{"formula": "CdTe", "sg": "F-43m", "case": "in tension along [100], other stresses relaxed", "xc": "DFT (PBEsol)", "remark": "not checked against measurements; in r2SCAN an instability sets in before the peak", "ε_eng at peak tensile stress [%]": 37.5}
{"formula": "Mo", "sg": "Im-3m", "case": "under [221] uniaxial tensile stress", "xc": "r2SCAN meta-GGA", "remark": "not checked against measurements; in r2SCAN an instability sets in before the peak", "ε_eng at peak tensile stress [%]": 25}
{"formula": "RuSi", "sg": "Pm-3m", "case": "under [100] uniaxial tensile stress", "xc": "r2SCAN meta-GGA", "remark": "not checked against measurements; in r2SCAN an instability sets in before the peak", "ε_eng at peak tensile stress [%]": 10.9}
{"formula": "LiTaO3", "sg": "R3c", "case": "structure type LiNbO3, tensile axis ∥ [10-10], other σ_ij = 0", "xc": "DFT (PBEsol)", "remark": "not checked against measurements", "ε_eng at peak tensile stress [%]": 9.3}
{"formula": "BaTiO3", "sg": "P4mm", "case": "tetragonal perovskite structure, in tension along [100], other stresses relaxed", "xc": "r2SCAN meta-GGA", "remark": "not checked against measurements; in r2SCAN the structure is unstable, or nearly so, even before it's strained; earlier instabilities weren't tested", "ε_eng at peak tensile stress [%]": 25}
{"formula": "Pt", "sg": "Fm-3m", "case": "under [110] uniaxial tensile stress", "xc": "DFT (PBEsol)", "remark": "not checked against measurements; sensitive to the electronic smearing", "ε_eng at peak tensile stress [%]": 3.8}
{"formula": "Si", "sg": "Fd-3m", "case": "under [221] uniaxial tensile stress", "xc": "r2SCAN meta-GGA", "remark": "not checked against measurements", "ε_eng at peak tensile stress [%]": 22.5}
{"formula": "C", "sg": "Fd-3m", "case": "under [211] uniaxial tensile stress", "xc": "RPBE", "remark": "not checked against measurements", "ε_eng at peak tensile stress [%]": 13.8}
{"formula": "TaAl3", "sg": "I4/mmm", "case": "D022 structure, in tension along [110], other stresses relaxed", "xc": "DFT (PBEsol)", "remark": "not checked against measurements", "ε_eng at peak tensile stress [%]": 17.5}
{"formula": "GaAs", "sg": "F-43m", "case": "under [111] uniaxial tensile stress", "xc": "RPBE", "remark": "not checked against measurements", "ε_eng at peak tensile stress [%]": 14}
{"formula": "SiO2", "sg": "P3121", "case": "α-quartz structure, in tension along [2-1-13], other stresses relaxed", "xc": "RPBE", "remark": "not checked against measurements; the indices depend on the axes' setting, which may be turned 180° about c from the usual one; the crystal gives way abruptly", "ε_eng at peak tensile stress [%]": 27.5}
{"formula": "NbN", "sg": "Fm-3m", "case": "under [110] uniaxial tensile stress", "xc": "DFT (PBEsol)", "remark": "not checked against measurements; in r2SCAN the structure is unstable, or nearly so, even before it's strained; earlier instabilities weren't tested", "ε_eng at peak tensile stress [%]": 7.2}